Task: estimate the r2SCAN+rVV10 result for a surface Ta atom (bonded to 10 Ta, and to 2 C and O of the adsorbate; level with the adsorbate-free surface's top heavy atom) beside reacted W(CO)6 (split into C5O5W (on Ta) and CO (on Ta)) on bare Ta(110) (coverage 0.81 per nm²) (remark: other products may be lower).
Answer: Ta-Ta bond length (min) 2.79 Å, d_max(Ta–Ta) 3.69 Å, shortest Ta–C bond length to the adsorbate 2.02 Å, maximum Ta–C bond distance to the adsorbate 2.21 Å and d(Ta–O_ads) 2.25 Å